TASK on r²SCAN geometries gives InAs (F-43m) with 6.25% of the As atoms replaced by Ge (1.1×10²¹ cm⁻³) (periodic impurity array (q = 0), undoped r2SCAN+rVV10 latt. params., w/o SOC) (remark: not checked against measurements) an energy of the VBM above the Fermi level for the undoped host at the same hole concentration, assuming rigid bands of 0.292 eV and a g(E$_{F}$) of the undoped host in the rigid-band model at equal hole concentration of 6.1e+21 per eV per cm³.

PBE0-D3(BJ) on r²SCAN+rVV10 geometries predicts that one NO molecule in a-SiOCN containing 11 at.% H (Si$_{40}$O$_{40}$N$_{18}$C$_{10}$H$_{14}$ cell) (min.-energy site, 1 cell, d(center–nearest atom) = 2.84 Å in pristine glass, min. contact d(O···H) = 2.57 Å) (remark: not checked against measurements; the glass is a bond-switching model; the search can miss sites where the gas takes an electron or reacts) has a ΔE$_{sol}$ (free gas → dissolved state, negative if exothermic) of -0.31 eV.

LAK on r²SCAN geometries predicts that an O atom (bonded to 1 In, 1 Ga and 1 Zn; 3.09 Å from the defect) at an O vacancy (charge 0; the missing O was bonded to 1 In, 1 Ga and 1 Zn; nearest metals In at 1.1 Å, Zn at 1.8 Å, Ga at 2.9 Å, Zn at 3.1 Å and Zn at 3.3 Å) in amorphous In-Ga-Zn-O (In:Ga:Zn = 1:1:4) (remark: such values missed their lab check; a learned potential made the glass) has an oxygen-17 quadrupolar coupling C_Q of 4.10 MHz.

HSE06 (partly with r²SCAN force constants) + T-matrix and Boltzmann transport predicts that a substitutional S dopant (S$_{Si}$) in Si (charge state +2, free-carrier scattering neglected, defect concentration 1 × 10²⁰ cm⁻³) (remark: the same calculation in r2SCAN missed its lab check on dopants that give free carriers; from a small supercell, whose images affect the defect strongly) has a mode-averaged phonon-defect scattering rate at 1 THz with only the interatomic force constants (IFCs) perturbed of 0.026 ns⁻¹, a mode-averaged phonon-defect scattering rate at 1.5 THz with only the interatomic force constants (IFCs) perturbed of 0.14 ns⁻¹, a mode-averaged phonon-defect scattering rate at 2 THz with only the interatomic force constants (IFCs) perturbed of 0.50 ns⁻¹, a mode-averaged phonon-defect scattering rate at 3 THz with only the interatomic force constants (IFCs) perturbed of 3.6 ns⁻¹, a mode-averaged phonon-defect scattering rate at 4 THz with only the interatomic force constants (IFCs) perturbed of 29 ns⁻¹ and a mode-averaged phonon-defect scattering rate at 6 THz with only the interatomic force constants (IFCs) perturbed of 32 ns⁻¹.